Simulation summary

According to DFT-PBEsol, zirconium niobium germanide (ZrNbGe₂) [P-6m2, #187] (external pressure of 5 GPa) has a density of states within about 0.2 eV of the Fermi level of 0.522 states/eV per atom and a mean Fermi velocity of 5.193 10⁵ m/s.
At the OFR2 level, Y4SiGeS2 [Cmmm] shows a density of states within about 0.2 eV of the Fermi level of 0.182 states/eV per atom.
At the rMS-RPBEl level, titanium zirconium carbide (TiZr₃C₃) [R3m, #160] (constrained to the TiNb₃C₃ lattice) shows a density of states within about 0.2 eV of the Fermi level of 0.278 states/eV per atom.
At the DFT-PBEsol level, the Ta-Rh compound TaRh₂ [Immm, #71] (constrained to the TaPd₂ lattice) shows a density of states within about 0.2 eV of the Fermi level of 1.118 states/eV per atom, a mean Fermi velocity of 3.057 10⁵ m/s, a shear modulus (Hill average) of 75.93 GPa, a Young's modulus (Hill average) of 205.2 GPa, a Poisson's ratio (Hill average) of 0.351 and a longitudinal speed of sound in a polycrystal of 4.858 km/s.
At the DFT-r2SCAN level, cobalt silicide (Co₃Si) [P6₃/mmc, #194] (-3% [1-100] uniaxial strain) shows a density of states within about 0.2 eV of the Fermi level of 0.905 states/eV per atom, an energy relative to the unstrained cell of 11.89 meV/atom and a uniaxial stress, positive in tension of -12.63 GPa.
According to DFT-HSE06, chromium monosilicide [Pm-3m, #221] has a density of states within about 0.2 eV of the Fermi level of 0.356 states/eV per atom, a spin polarisation near the Fermi level of -69.98 % and a largest spin moment on one atom of 2.059 μB.
At the DFT-PBEsol level, NaRuS2 [P-3m1] shows a density of states within about 0.2 eV of the Fermi level of 0.968 states/eV per atom, a mean Fermi velocity of 2.117 10⁵ m/s, a shear modulus (Hill average) of 30.82 GPa, a Young's modulus (Hill average) of 81.05 GPa, an elastic constant C11 of 132.5 GPa and an elastic constant C12 of 76.32 GPa.
At the DFT-HSE06 level, palladium monotelluride [P6₃mc, #186] (remark: doubtful: it relaxed to a cell whose proportions differ from the given one's by over 8%) shows a density of states within about 0.2 eV of the Fermi level of 0.624 states/eV per atom, a mean Fermi velocity of 6.834 10⁵ m/s and an energy relative to the P63/mmc structure of 250.4 meV/atom.
According to WC, PdCo₃GeSi₃ [R3, #146] has a density of states within about 0.2 eV of the Fermi level of 0.440 states/eV per atom.
At the DFT-r2SCAN level, Sr2Pt4Ga3Al [P-4m2] (-1% uniaxial strain along [001]) shows a density of states within about 0.2 eV of the Fermi level of 0.514 states/eV per atom, an energy relative to the unstrained cell of 0.505 meV/atom and a uniaxial stress, positive in tension of -0.305 GPa.
At the DFT-r2SCAN level, Hf3VN [Pm-3m] shows a density of states within about 0.2 eV of the Fermi level of 0.689 states/eV per atom.
According to DFT-PBEsol, the Ca-Pd-Ag-Pb compound CaPdAgPb₂ [I-4m2, #119] has a density of states within about 0.2 eV of the Fermi level of 0.488 states/eV per atom.